Calculated properties

Task: estimate the HSE06 result for Ba₂V₃(PF₆)F₁₈ (space group R32).
Answer: formation energy -3.08 eV per atom

Q: What does r2SCAN+U give for NiMoO3 (space group Pnma)?
A: The volume is 10.6 Å³ per atom.

Task: estimate the r²SCAN result for Ta11Au2C9 (space group R-3m).
Answer: bulk modulus 284 GPa

Q: What does r²SCAN give for Li₂Ru₂Ge₂B (space group Cmcm)?
A: The largest atomic moment is 0.45 μB, the magnetisation is 0.00 T, the size of the spin polarisation at Fermi level is 0.00 % and the lead of parallel spins over the best other order is -13 meV per magnetic atom.

Q: What does r²SCAN give for RaBa₄SrIn₄NOF₂₅ (space group Pm)?
A: The formation energy is -3.28 eV per atom.

Q: What does r²SCAN give for SrRu₂SiBi₂ (space group Cm)?
A: The density is 8.60 g/cm³, the energy above competing phases is 77 meV/atom, the cohesive energy is 4.43 eV/atom and the states at Fermi level is 0.52 per eV per atom.

Q: What does r²SCAN give for Mn₁₁Pb₂As₆ (space group P3̄m1)?
A: The largest atomic moment is 4.30 μB, the magnetisation is 0.00 T, the size of the spin polarisation at Fermi level is 0.00 % and the lead of parallel spins over the best other order is -262 meV per magnetic atom.

Q: What does r²SCAN give for TaReIr (space group I4₁/amd)?
A: The formation energy is -0.39 eV per atom.

Q: What does r²SCAN give for Sc₄N (space group P4/mmm)?
A: The largest atomic moment is 0.51 μB, the magnetisation is 0.29 T and the size of the spin polarisation at Fermi level is 6 %.

Q: What does the RPA on the volume (on r2SCAN's orbitals) give for Na₂SrSnSe₄ (space group I4̄2m)?
A: The volume by the RPA is 28.56 Å³ per atom.

Task: estimate the PBEsol+DMFT at 600 K with a fixed double counting, paramagnetic result for Mg₆FeRu₃ (space group R32) (double counting: fixed, bands: pbesol, kelvin: 600).
Answer: paramagnet's gap by DMFT 0.0 eV, mass enhancement by DMFT 1.70, electronic heat capacity coefficient γ by DMFT, per formula unit 27.9 mJ/(mol K²), paramagnet's largest lasting local moment along one axis by DMFT 1.30 μB and largest instantaneous local moment along one axis by DMFT 2.14 μB

Task: estimate the r²SCAN result for YbPaO₃ (space group Pnma).
Answer: shear modulus 51 GPa and Young's modulus 135 GPa

Task: estimate the r2SCAN+U result for Li₃Mn₂(CO₃)₃F (space group Cc).
Answer: largest atomic moment 4.26 μB, magnetisation 0.00 T and lead of parallel spins over the best other order -7 meV per magnetic atom

Task: estimate the r²SCAN result for Sr₂Fe₃RuSi₄ (space group P1).
Answer: magnetic moment 0.00 μB per atom

Task: estimate the r²SCAN result for Y2Sn2Te (space group Amm2).
Answer: density 6.41 g/cm³, cohesive energy 4.43 eV/atom and states at Fermi level 0.434 per eV per atom

Task: estimate the r²SCAN result for W₂MnB₂ (110) (space group P4/mbm).
Answer: surface energy 3.57 J/m²

Q: What does r2SCAN+rVV10 give for ScNbMn₄ (011̄2) (space group R3m)?
A: The surface energy is 2.18 J/m².

Task: estimate the r2SCAN+rVV10 result for RhMo2Te4 (space group P-1).
Answer: volume 25.2 Å³ per atom

Task: estimate the r2SCAN+U result for Mn2GeWO6 (space group P-1).
Answer: formation energy -1.97 eV per atom

Q: What does r²SCAN give for Mn₂FeRu (111) (space group P4/mmm)?
A: The surface energy is 2.07 J/m².

Task: estimate the r2SCAN+rVV10 result for KNiC₁₃NF₄ (001) (space group P1) (another cut).
Answer: surface energy 0.17 J/m²

Q: What does r²SCAN give for TaN₂ (tantalum dinitride) (space group P1̄)?
A: The density is 7.70 g/cm³, the energy above competing phases is 55 meV/atom and the cohesive energy is 6.92 eV/atom.

Task: estimate the r²SCAN result for BiIr₂O₆ (space group P3̄1m).
Answer: formation energy -0.94 eV per atom

Q: What does r2SCAN+rVV10 give for BeB10CAs2 (space group Cm)?
A: The bulk modulus is 184 GPa.